According to DFT (LDA), hexagonal Co₄CuPt (space group P-6, No. 174) has a bulk modulus of 256 GPa. At the DFT (LDA) level, tetragonal CoGaNi₂ (space group P4/mmm, No. 123) shows a bulk modulus of 225 GPa. According to EAM (force field), orthorhombic Co₂FePt₂ (space group Imm2, No. 44) has a bulk modulus of 198 GPa. According to HISS, Ni3Al (space group I4/mmm) (remark: doubtful: it relaxed to a cell whose proportions differ from the given one's by over 8%) has a bulk modulus of 202 GPa. In experiments on Ni3Al (γ', Pm-3m), the bulk modulus is 174.3 GPa. At the PET-OMat-S (machine-learned potential) level, MgZrPdAg (space group F-43m) shows a bulk modulus of 101 GPa. At the MEAM (force field) level, orthorhombic FeMn₅ (space group Cmmm, No. 65) shows a bulk modulus of 141 GPa. At the DFT (LDA) level, tetragonal Bi₂GaIn₂P (space group I-4m2, No. 119) (same cell size and shape as In₂GaPSb₂) shows a bulk modulus of 65 GPa. At the DFT-r2SCAN level, tetragonal ordered Cd₀.₂Hg₀.₈Te (space group I-4, No. 82) shows a bulk modulus of 40 GPa. At the DFT-PBEsol level, tetragonal CSi₄ (space group I4₁/amd, No. 141) shows a bulk modulus of 120 GPa. At the PET-OMat-S (machine-learned potential) level, monoclinic Cd₃STe₄Zn₂ (space group Cm, No. 8) shows a bulk modulus of 40 GPa. At the PET-OMat-S (machine-learned potential) level, tetragonal Fe₅Zn (space group P4/mmm, No. 123) shows a bulk modulus of 112 GPa. According to DFT-PBEsol, monoclinic CuNi₃Ru₄ (space group P2/m, No. 10) has a bulk modulus of 268 GPa. According to SevenNet-l3i5 (machine-learned potential), orthorhombic Co₄NiPt₃ (space group Immm, No. 71) has a bulk modulus of 256 GPa. At the BEEF-vdW level, trigonal AsIn₆NP₄ (space group P3m1, No. 156) shows a bulk modulus of 58 GPa. At the DFT-PBEsol level, ScAgZn2 (space group Fm-3m) shows a bulk modulus of 99 GPa. According to DFT-PBEsol, tetragonal GaMoRh₆ (space group P4/mmm, No. 123) has a bulk modulus of 274 GPa.